First-principles data

orthorhombic BaCaHf2O6 (Imm2, #44) by GGA-PBEsol -> ρ 7.737 g/cm3, avg. NN distance r_NN 2.155 Å, lattice parameter a 5.804 Å, unit-cell parameter b 8.091 Å, lattice constant c 5.762 Å, mean Hf-site bond distance (CN = 6) 2.077 Å
orthorhombic FePtPdNi (Pmmm, #47), under uniaxial strain of +1% in the [010] direction by EAM (force field) -> elastic strain energy 0.371 meV/atom, σ (uniaxial, tension positive) 0.908 GPa
BaCaNb2O6 (P4/mmm) by MACE-MPA-0 (machine-learned potential) -> cell volume per atom 13.7 Å³ per atom
rhombohedral InAlO3 (R3c, #161) by GGA-PBE -> effective mass of electrons 0.27 m0